{"compound": "AlP (F-43m) with Sn on 1.56% of the Al sites (3.8×10²⁰ cm⁻³)", "system": "periodic array of neutral dopants, at the undoped r2SCAN lattice, no spin-orbit coupling", "method": "LAK on r2SCAN geometries", "remark": "the same calculation in HSE06 missed its lab check", "Fermi level position above the VBM [eV]": 2.585, "electron optical effective mass [m_0]": 0.434, "bare free-carrier plasmon energy [eV]": 1.10}
{"compound": "MgZnO2 (Pmc21) with Si replacing 12.5% of the Mg atoms, i.e. 2.6×10²¹ Si atoms per cm³", "system": "ordered alloy, periodically repeated neutral dopants, lattice constants fixed at the undoped r2SCAN values, no SOC", "method": "r2SCAN meta-GGA", "remark": "the same calculation in HSE06 missed its lab check; the Fermi level is uncertain", "Fermi level position above the VBM [eV]": 4.564, "absorption-edge blueshift [eV]": 1.934}
{"compound": "As-site-doped BAs (F-43m) with 5.7×10²⁰ Se atoms per cm³ (1.56% of that sublattice)", "system": "periodic dopants in the neutral charge state, lattice vectors of the r2SCAN-relaxed undoped host, spin-orbit effects omitted", "method": "LAK on r2SCAN geometries", "remark": "the same calculation in HSE06 missed its lab check", "Fermi level position above the VBM [eV]": 1.855, "electron optical effective mass [m_0]": 0.355, "bare free-carrier plasmon energy [eV]": 1.49}
{"compound": "Nb-doped cubic SrTiO3 (Pm-3m) with 6.25% of the Ti sites substituted (1.0×10²¹ cm⁻³)", "system": "periodic dopants in the neutral charge state, lattice vectors of the r2SCAN-relaxed undoped host, spin-orbit effects omitted", "method": "LAK on r2SCAN geometries", "remark": "the same calculation in HSE06 missed its lab check; forms that distort the whole host were lower", "Fermi level position above the VBM [eV]": 2.741, "electron optical effective mass [m_0]": 0.748, "bare free-carrier plasmon energy [eV]": 1.39}
{"compound": "β-Ga2O3 (C2/m) with Ta on 8.33% of the Ga sites (3.2×10²¹ cm⁻³)", "system": "periodic array of neutral dopants, site beside 6 O, at the undoped r2SCAN lattice, site symmetry m, no spin-orbit coupling", "method": "LAK on r2SCAN geometries", "remark": "the same calculation in HSE06 missed its lab check; dopant states pin the Fermi level, so the carrier count is an estimate", "Fermi level position above the VBM [eV]": 4.961, "absorption-edge blueshift [eV]": 1.718, "electron optical effective mass [m_0]": 0.543, "bare free-carrier plasmon energy [eV]": 2.23}
{"compound": "In-doped Zn2SnO4 (P4122) with 3.12% of the Zn sites substituted (7.7×10²⁰ cm⁻³)", "system": "charge-neutral periodic doping, site bonded to 6 oxygen atoms, cell fixed to the undoped r2SCAN lattice, dopant site symmetry 2, no spin-orbit interaction", "method": "LAK on r2SCAN geometries", "remark": "the same calculation in HSE06 missed its lab check; another form is close in energy, and other methods may prefer it", "Fermi level position above the VBM [eV]": 3.169, "absorption-edge blueshift [eV]": 0.899, "electron optical effective mass [m_0]": 0.399, "bare free-carrier plasmon energy [eV]": 1.63}
{"compound": "wurtzite CdSe (P6₃mc) in which 2.78% of the Cd sites hold Al, a dopant density of 4.9×10²⁰ cm⁻³", "system": "periodically repeated neutral impurity, at the pure host's r2SCAN+rVV10 lattice constants, SOC not included", "method": "TASK on r2SCAN geometries", "remark": "the same calculation in HSE06 missed its lab check", "Fermi level position above the VBM [eV]": 2.991, "absorption-edge blueshift [eV]": 1.054, "electron optical effective mass [m_0]": 0.343, "bare free-carrier plasmon energy [eV]": 1.40}
{"compound": "B-site-doped BP (F-43m) with 6.7×10²⁰ Si atoms per cm³ (1.56% of that sublattice)", "system": "periodic dopants in the neutral charge state, lattice vectors of the r2SCAN-relaxed undoped host, spin-orbit effects omitted", "method": "r2SCAN meta-GGA", "remark": "the same calculation in HSE06 missed its lab check", "Fermi level position above the VBM [eV]": 1.555, "electron optical effective mass [m_0]": 0.381, "bare free-carrier plasmon energy [eV]": 1.56}